hexagonal Ni5Sb [P-62m, #189] was studied in r²SCAN (remark: the magnetic order is undecided), where its maximum magnetic moment on an individual atom equals 0.43 Bohr magnetons, its saturation magnetization equals 0.00 T, its unsigned degree of spin polarisation at EF equals 0.0 % and its energy change from FM to the most stable non-FM ordering equals -1.6 meV per magnetic atom.
triclinic Gd2Th5O13 [P1, #1] was studied in r²SCAN, where its maximum magnetic moment on an individual atom equals 6.87 Bohr magnetons, its saturation magnetization equals 0.00 T and its energy change from FM to the most stable non-FM ordering equals -1 meV per magnetic atom.
Within r²SCAN, FeNiSi2 [R3] is found to have a maximum magnetic moment on an individual atom of 0.40 Bohr magnetons, a saturation magnetization of 0.00 T, an unsigned degree of spin polarisation at EF of 0.0 % and an energy change from FM to the most stable non-FM ordering of -1 meV per magnetic atom.
Within r2SCAN+rVV10, dittmarite-type KNiPO4·H2O is found to have a maximum magnetic moment on an individual atom of 1.66 Bohr magnetons, a saturation magnetization of 0.00 T and an energy change from FM to the most stable non-FM ordering of -4 meV per magnetic atom.
tetragonal LaMnGa3 [P4/nmm, #129] was studied in r²SCAN, where its maximum magnetic moment on an individual atom equals 3.90 Bohr magnetons, its saturation magnetization equals 0.00 T, its unsigned degree of spin polarisation at EF equals 0.0 % and its energy change from FM to the most stable non-FM ordering equals -99 meV per magnetic atom.
monoclinic CsKRuO4 [C2, #5] was studied in r²SCAN, where its maximum magnetic moment on an individual atom equals 0.79 Bohr magnetons, its saturation magnetization equals 0.00 T and its energy change from FM to the most stable non-FM ordering equals -1 meV per magnetic atom.
Within r²SCAN, hexagonal UPtAs [P63mc, #186] is found to have a maximum magnetic moment on an individual atom of 2.58 Bohr magnetons, a saturation magnetization of 0.55 T, an unsigned degree of spin polarisation at EF of 79 % and an energy change from FM to the most stable non-FM ordering of 4.7 meV per magnetic atom.
Within r2SCAN+rVV10, cubic NiS3 [Im-3, #204] is found to have a maximum magnetic moment on an individual atom of 0.90 Bohr magnetons, a saturation magnetization of 0.00 T, an unsigned degree of spin polarisation at EF of 0.0 % and an energy change from FM to the most stable non-FM ordering of -77 meV per magnetic atom.
monoclinic CuNi4O8 [C2/m, #12] was studied in r2SCAN+U, where its maximum magnetic moment on an individual atom equals 1.57 Bohr magnetons, its saturation magnetization equals 0.09 T and its unsigned degree of spin polarisation at EF equals 99 %.
rhombohedral CoTcF6 [R-3, #148] was studied in r²SCAN, where its maximum magnetic moment on an individual atom equals 2.59 Bohr magnetons, its saturation magnetization equals 0.00 T and its energy change from FM to the most stable non-FM ordering equals -40.1 meV per magnetic atom.
Fe4ZrN5 [I-4m2] was studied in r²SCAN, where its maximum magnetic moment on an individual atom equals 3.21 Bohr magnetons, its saturation magnetization equals 0.00 T and its unsigned degree of spin polarisation at EF equals 0.0 %.
tetragonal NaCrPO4 [I-4, #82] was studied in r2SCAN+U+rVV10 (remark: the magnetic order is undecided), where its maximum magnetic moment on an individual atom equals 3.07 Bohr magnetons, its saturation magnetization equals 0.50 T and its energy change from FM to the most stable non-FM ordering equals 0.0 meV per magnetic atom.
Within GGA-PBE, tetragonal SrLa2FeO5 [I4/mcm, #140] is found to have a maximum magnetic moment on an individual atom of 3.06 Bohr magnetons, a saturation magnetization of 0.34 T, an unsigned degree of spin polarisation at EF of 100 % and an energy change from FM to the most stable non-FM ordering of 15 meV per magnetic atom.
Within r²SCAN, YScAl3 [Pmmn] is found to have a maximum magnetic moment on an individual atom of 0.25 Bohr magnetons, a saturation magnetization of 0.00 T, an unsigned degree of spin polarisation at EF of 0.0 % and an energy change from FM to the most stable non-FM ordering of -1 meV per magnetic atom.
Within r2SCAN+rVV10, monoclinic Ba2NbTe4 [P21/m, #11] is found to have a maximum magnetic moment on an individual atom of 0.65 Bohr magnetons, a saturation magnetization of 0.04 T, an unsigned degree of spin polarisation at EF of 100 % and an energy change from FM to the most stable non-FM ordering of 5 meV per magnetic atom.
Within r²SCAN, orthorhombic Li3MnSb2 [Ibam, #72] is found to have a maximum magnetic moment on an individual atom of 4.02 Bohr magnetons, a saturation magnetization of 0.37 T, an unsigned degree of spin polarisation at EF of 100 % and an energy change from FM to the most stable non-FM ordering of 33 meV per magnetic atom.
monoclinic KRu2O5(OH) [Cc, #9] was studied in r²SCAN, where its maximum magnetic moment on an individual atom equals 1.22 Bohr magnetons and its saturation magnetization equals 0.00 T.
orthorhombic SrFe2O4 [Cmc21, #36] was studied in r²SCAN, where its maximum magnetic moment on an individual atom equals 3.48 Bohr magnetons, its saturation magnetization equals 0.00 T and its energy change from FM to the most stable non-FM ordering equals -446 meV per magnetic atom.
Within r²SCAN, rhombohedral CuFe(CN)2 [R3m, #160] is found to have a maximum magnetic moment on an individual atom of 2.82 Bohr magnetons, a saturation magnetization of 0.44 T, an unsigned degree of spin polarisation at EF of 100 % and an energy change from FM to the most stable non-FM ordering of 20 meV per magnetic atom.
orthorhombic ScV2H7 [Cmcm, #63] was studied in r²SCAN, where its maximum magnetic moment on an individual atom equals 1.24 Bohr magnetons, its saturation magnetization equals 0.00 T and its unsigned degree of spin polarisation at EF equals 0.0 %.
Within r²SCAN, CaAg3Fe4O12 [Im-3] is found to have a maximum magnetic moment on an individual atom of 3.13 Bohr magnetons, a saturation magnetization of 0.76 T, an unsigned degree of spin polarisation at EF of 12 % and an energy change from FM to the most stable non-FM ordering of 38.6 meV per magnetic atom.
BaFeF6 [C2/m] was studied in r2SCAN+U (remark: the magnetic order is undecided), where its maximum magnetic moment on an individual atom equals 3.29 Bohr magnetons, its saturation magnetization equals 0.42 T and its energy change from FM to the most stable non-FM ordering equals 0.0 meV per magnetic atom.
Within r2SCAN+rVV10, orthorhombic CsCuUSe3 [Cmcm, #63] (remark: the magnetic order is undecided) is found to have a maximum magnetic moment on an individual atom of 2.01 Bohr magnetons, a saturation magnetization of 0.13 T and an energy change from FM to the most stable non-FM ordering of 0.0 meV per magnetic atom.
hexagonal EuF2 [P63mc, #186] was studied in r²SCAN, where its maximum magnetic moment on an individual atom equals 6.74 Bohr magnetons, its saturation magnetization equals 1.70 T and its energy change from FM to the most stable non-FM ordering equals 4 meV per magnetic atom.
When MnO (Fm-3m) is measured, the ordered moment is 4.7 μB (rock-salt, for Mn). Within r2SCAN+U, rock-salt MnO [Fm-3m] is found to have a maximum magnetic moment on an individual atom of 4.25 Bohr magnetons, a saturation magnetization of 0.00 T and an energy change from FM to the most stable non-FM ordering of -71 meV per magnetic atom.
cubic K2MnPdF6 [Fm-3m, #225] was studied in HSE06, where its maximum magnetic moment on an individual atom equals 4.17 Bohr magnetons and its saturation magnetization equals 0.23 T.
Within r2SCANh, orthorhombic Zn2TcO4 [Imma, #74] is found to have a maximum magnetic moment on an individual atom of 1.72 Bohr magnetons, a saturation magnetization of 0.00 T and an energy change from FM to the most stable non-FM ordering of -38 meV per magnetic atom.
Within r2SCAN+rVV10, monoclinic Cr(BF4)F [C2, #5] is found to have a maximum magnetic moment on an individual atom of 3.06 Bohr magnetons, a saturation magnetization of 0.00 T and an energy change from FM to the most stable non-FM ordering of -23 meV per magnetic atom.
KCoO2 [I-4] was studied in r2SCAN+U, where its maximum magnetic moment on an individual atom equals 2.75 Bohr magnetons, its saturation magnetization equals 0.00 T and its energy change from FM to the most stable non-FM ordering equals -250 meV per magnetic atom.
monoclinic Cu2Fe3F10 [C2/m, #12] was studied in r2SCAN+U, where its maximum magnetic moment on an individual atom equals 3.51 Bohr magnetons, its saturation magnetization equals 0.00 T and its energy change from FM to the most stable non-FM ordering equals -7.4 meV per magnetic atom.
orthorhombic TiRe2Co3P3 [Amm2, #38] was studied in r²SCAN, where its maximum magnetic moment on an individual atom equals 0.93 Bohr magnetons, its saturation magnetization equals 0.22 T, its unsigned degree of spin polarisation at EF equals 63 % and its energy change from FM to the most stable non-FM ordering equals 19 meV per magnetic atom.
Within r²SCAN, hexagonal K3YIr2O9 [P-6m2, #187] is found to have a maximum magnetic moment on an individual atom of 0.94 Bohr magnetons, a saturation magnetization of 0.00 T and an energy change from FM to the most stable non-FM ordering of -191 meV per magnetic atom.